Simulation summary

We ran WC on B2 MoW (remark: doubtful: it includes the strain energy of another functional's geometry) and found that its ΔE_mix vs. Im-3m Mo and Im-3m W is -10.01 meV per atom. When Mo3W (Fm-3m) is calculated with WC (remark: doubtful: it includes the strain energy of another functional's geometry), the ΔE_mix vs. Im-3m Mo and Im-3m W is -4.292 meV per atom. When MoW3 (Fm-3m) is calculated with SevenNet-0 (machine-learned potential), the ΔE_mix vs. Im-3m Mo and Im-3m W is -25.15 meV per atom.